Computed values

DFT (PBEsol) predicts that ZrGeSi2O8 (No. 5) (remark: doubtful) has an electron effective mass of 0.68 m_e.